First-principles data

When an ordered monolayer of the thiol C10H5F17S (R-SH → RS* + H*, R = 1H,1H,2H,2H-perfluorodecyl, H* on a surface anion) on bare wurtzite ZnO(10-10) (1.99 molecules per nm², 1 per cell) is calculated with optB88-vdW on rev-vdW-DF2 geometries (remark: this kind of calculation missed its lab check; such changes were mostly too negative), the work function shift ΔΦ on coating (vacuum-level step, excluding band bending) is -0.33 eV. We ran binary-encounter-Bethe (BEB) theory on Hartree-Fock orbitals with an ωB97M-V threshold on gaseous SiCl3(Me-amd) (name: trichloro(N,N'-dimethylacetamidinato)silane) (remark: not checked against measurements) and found that its total electron-impact ionization cross section at the peak is 25.0 Å² and its electron energy at the peak of the ionisation cross section is 74 eV. We ran RPBE//r2SCAN+rVV10 on the etch step (*N)2(*NH)Si(NH2) + HF(g) → (*N)2(*NH)SiF + NH3(g) (HF replacing NH2) on β-Si3N4(0001) terminated with 6.0 NH2/nm² and 6.0 NH/nm² (surface area of 1.50 nm² per cell) (remark: not checked against measurements) and found that its adsorption energy before reaction (negative if bound) is -0.50 eV, its overall reaction energy, separated reactants to separated products is -1.14 eV, its reaction energy before product desorption, relative to the separated reactants is -1.18 eV and its desorption energy (E_des) of the gas-phase product is 0.04 eV. We ran r2SCAN+rVV10 on GaN (wurtzite), Sc content 50% of cation sites ((0001) film, -1% epitaxial strain, one Ga24Sc24N48 SQS supercell) and found that its cell volume per cation is 25.17 Å3, its axial ratio c/a is 1.547, its internal parameter u averaged over the cell is 0.3923 and its mean of the two in-plane normal stresses (positive in tension) is -2.0 GPa. We ran r2SCAN-D4//ωB97X-D3(BJ) on the gas-phase EI fragmentation pathway ZnCl(O2CH) + e⁻ → [ZnCl]⁺ + O2CH + 2e⁻ (remark: not checked against measurements) and found that its thermochemical threshold at 0 K is 13.23 eV. We ran DFT-PBEsol on zinc blende Al0.75Sc0.25N doped with 12.5% La on the cation sites (zero external stress, random alloy modelled by one Al30Sc12La6N48 SQS) (remark: not checked against measurements) and found that its ΔE vs. wurtzite (B4) is 85.6 meV per formula unit. When monoclinic (P21/c) HfO2 with Ba on 6.25% of the cation sites and compensating vacancies on 3.12% of the O sites (stress-free, one quasi-random Hf30Ba2O62 cell) is calculated with DFT (LDA) (remark: not checked against measurements), the ε_∞ (mean) is 4.91. We ran PBE0-D3(BJ) on the gas-phase reaction As(OiPr)3 → AsH(OiPr)2 + Me2CO and found that its transition-state imaginary wavenumber (magnitude) is 367 cm-1, its transition-state C-H bond length (bond being broken) is 1.307 Å, its transition-state As-O bond length (bond being broken) is 2.183 Å and its R_TS(As-H) for bond formation is 1.784 Å. We ran DFT-HSE06 on the Au adatom defect in free-standing monolayer WTe2 (2H phase) (remark: such values missed their lab check) and found that its trap level E_t − E_v (+1/0) is 0.16 eV, its trap depth E_c − E_t (+1/0) is 1.37 eV, its Fermi-level position of the +1/0 charge-state transition, with the vacuum level as zero is -4.84 eV, its trap level E_t − E_v (0/-1) is 1.24 eV, its trap depth E_c − E_t (0/-1) is 0.28 eV and its Fermi-level position of the 0/-1 charge-state transition, with the vacuum level as zero is -3.75 eV. We ran DFT-r2SCAN on an O atom (bonded to 2 Ga and 2 Zn; 3.40 Å from the defect) at interstitial H (charge -1; as H on metal; nearest metals Zn at 1.6 Å, Zn at 1.9 Å, Zn at 2.6 Å, Ga at 2.8 Å and Zn at 3.2 Å) in amorphous oxide with a metal composition of In:Ga:Zn = 1:1:2 (remark: not checked against measurements; a learned potential made the glass; usually not the lowest form at this charge; without the cell's charged background, about 0.2 eV higher per unit of positive charge; with the core hole its sign may differ) and found that its O 1s binding energy shift in the initial-state approximation, relative to the O mean in the pristine film is 1.24 eV and its initial-state contribution to the O 1s binding energy shift, referenced to the same atom with no defect present is -0.13 eV. We ran LAK on r2SCAN geometries on a Ga atom (bonded to 5 O; 3.84 Å from the defect) at an O vacancy holding two H (charge +2; as one H on metal and a hydroxyl; the missing O was bonded to 3 Ga; nearest metals Ga at 1.6 Å, Ga at 2.0 Å, Ga at 2.3 Å, Zn at 3.1 Å and Ga at 3.2 Å) in amorphous Ga-Zn oxide (Ga:Zn = 2:1) (remark: such values missed their lab check; a learned potential made the glass) and found that its ⁷¹Ga quadrupolar coupling constant C_Q is -18.9 MHz. When tetragonal Be2 Ta3 (P4/mbm) (r²SCAN geometry) is calculated with PBEsol + Boltzmann transport with a constant relaxation time (remark: the same calculation in r2SCAN missed its lab check on Hall coefficients for a constant mean free path), the ordinary R_H at 295 K (H ∥ a, low-field limit, negative if electron-like) is 0.531 ×10⁻¹⁰ m³/C, the ordinary Hall coefficient R_0 in the low-field limit (T = 295 K, H ∥ c, negative for electrons) is 1.67 ×10⁻¹⁰ m³/C and the direction-averaged ordinary low-field Hall coefficient R_H at 295 K (negative for electrons) is 0.909 ×10⁻¹⁰ m³/C. When the removal of one surface atom as InF3(g) on initially bare bixbyite In2O3(111), after replacing 5.1 O per nm² by 2 F each (1.78 nm² cell) is calculated with HSE06//r2SCAN+rVV10 (remark: not checked against measurements; a rebuilt layer, which a real surface needn't reach; an upper bound), the E_removal (easiest site found, any ligands from the surface) is 4.36 eV. We ran B3LYP-D4/C-PCM on the intermediate in the aqueous cleavage of the Ti-N bond of Ti(OH)3-NHTi(OH)3 (a cluster model of the oxidised surface of a nitride of Ti) by acetic acid (3 further explicit waters, etchant at 1 mol/L, a path on which the metal first binds the new group; at this point: with the bond whole and a new group other than water on the metal) and found that its Ti–N distance to the leaving group is 2.161 Å. When a regular Al-O bond near the interface of Al2O3 on Al0.25Ga0.75N(0001) (1.6 Å into the amorphous Al2O3 from interface 1, the Ga face, (0001), of Al0.25Ga0.75N against Al2O3, total charge 0, reaction: among the atoms of Al-O + HF, a step that breaks O-Al, Al-F, O-H and Al-F and forms O-H, O-Al, Al-F and Al-F) is calculated with DFT-r2SCAN (remark: one path at one site in one model; a more direct path may be much lower; only H's modes are counted, with one too many at the saddle; not checked against measurements), the zero-point energy correction to the forward activation energy, with hydrogen is -0.051 eV, the zero-point energy correction to the forward activation energy, with deuterium is -0.036 eV, the change in reverse barrier height due to zero-point energy, H case is -0.049 eV, the ΔE_ZPE,rev (D) is -0.034 eV, the ZPE correction to ΔE_rxn with ordinary hydrogen (protium) is -0.002 eV and the ZPE(final state) − ZPE(initial state), D isotope is -0.002 eV. When a Si monovacancy (VSi) in orthorhombic disilicon dinitride oxide (Cmc2_1) (charge +1, spin 1/2, about C1 symmetry, nucleus: Si with 1 O at 1.62 Å and 3 N at 1.71 to 1.74 Å, 3.49 Å from the atom with the most spin) is calculated with DFT-HSE06 (remark: the state is in doubt; the isotropic part lacks core polarization), the isotropic hyperfine constant a(²⁹Si) is 7.16 MHz and the A_dip(²⁹Si) (A∥ = A_iso + 2A_dip) is -0.31 MHz.